DFT results

hydroxylated α-cristobalite SiO2(101) (single silanols, 4.9 OH/nm²), band of the bend of CH bonded to two C and O (2 modes per cell) at the reacting site after the step O-HfCl3* + iPrOH → O-HfCl2(OiPr)* + HCl (earlier: HfCl4 binds at O-H and loses Cl as HCl), 1.6 nm² cell
functional: rev-vdW-DF2
remark: such values missed their lab check in r2SCAN+rVV10; the product may have lower forms
intensity-weighted centroid of the harmonic frequencies: 1313 cm⁻¹

OH-covered monoclinic HfO2(-111) (2.3 terminal OH nm⁻², 2.3 bridging OH nm⁻²), band of the bend of CH bonded to two C and Hf (the 2nd highest in wavenumber of 6 such; 2 modes per cell) at the reacting site after the step O-H* + HfCp2Cl2 → O-Hf(C5H5)2Cl* + HCl, 1.3 nm² cell
functional: r²SCAN+rVV10
remark: such values missed their lab check in r2SCAN+rVV10; the product may have lower forms
intensity-weighted centroid of the harmonic frequencies: 1291 cm⁻¹
harmonic wavenumber after deuteration (H → D): 1012 cm⁻¹

(110)-oriented silicon with hydrogen surface termination outside the reaction site, band of the antisymmetric Ga-C stretch of CH3 bonded to Ga (one mode per cell) at the reacting site after the step Ga(CH3)3(g) → Ga(CH3)2* + CH3* (at two bonded surface atoms (bare Si and bare Si)), 1.3 nm² cell
functional: r²SCAN+rVV10
remark: the product may have lower forms
harmonic frequency ω: 565 cm⁻¹
harmonic wavenumber after deuteration (H → D): 512 cm⁻¹

OH-terminated amorphous InGaZnO4 (6.9 OH nm⁻²), band of the antisymmetric C-H stretch of CH3 bonded to Sn (6 modes per cell) at the reacting site before the step O-SnMe3* + H2O → O-SnMe2(OH)* + CH4 (earlier: SnMe4 binds at O-H and loses Me as CH4), 1.2 nm² cell
functional: PBEsol
remark: such values missed their lab check in r2SCAN+rVV10; one small patch, and a learned potential made the glass
intensity-weighted centroid of the harmonic frequencies: 3059 cm⁻¹